Computed values

r2SCAN+U predicts that AgCrF6 (P-1) (remark: without LO-TO splitting) has a top zone-centre optical mode of 641 1/cm.
DFT-r2SCAN predicts that InSnF4 (P-1) (remark: has imaginary modes; without LO-TO splitting) has a top zone-centre optical mode of 546 1/cm.